1. Cu₂CdSnTe₂S₂ (Fmm2, no. 42): Boltzmann equation in r2SCAN wave-like tunneling fraction of the lattice thermal conductivity at 300 K from the Boltzmann transport equation with r2SCAN 2.20 %, mode-averaged phonon linewidth normalized by frequency at 300 K with the r2SCAN meta-GGA 3.1 %